DFT results

compound & symmetry & system & theory & remark & total magnetization of the cell [Bohr magnetons] & largest local spin magnetic moment μ$_{spin}$ [Bohr magnetons] \\
\hline
GaLuB$_{2}$O$_{5}$N & #1 & near configuration & vdW-DF-C09 & doubtful & 0.304 & 0.129 \\
BiSbSeTe$_{2}$ & - & Ge substitutional on Sb in a sheet, 1 out of 7 & DFT (PBEsol) & doubtful & 0.462 & 0.046 \\
MnMg$_{2}$O$_{3}$ & #71 & Au substitutional on Mn, 1 out of 6 & optPBE-vdW & - & 4.001 & 4.359 \\
TlK & #64 & neutral K vacancy defect (next to 6 K and 4 Tl), 24-atom host supercell & DFT (PBEsol) & doubtful: the moment doesn't fit the electron count, so bands are partly filled on this k-mesh & 0.826 & 0.041 \\
Al$_{3}$Sc$_{5}$N$_{8}$ & #81 & C substitutional on N (next to 2 Al and 2 Sc), 1 out of 16 & r2SCAN meta-GGA & - & 1 & 0.513 \\
zinc-blende BAs & - & Pd substitutional on B, 1 out of 27 & mBEEF & doubtful & 0.180 & 0.045 \\
Br3 Cs1 Mg1 & P63/mmc, no. 194 & neutral Br_i defect, 30-atom host supercell & AM05 & - & 1 & 0.312 \\
Mg$_{2}$SiO$_{4}$ & #36 & Ga substitutional on Mg (6-fold site), 1 out of 12 & TM & - & 0.962 & 0.396 \\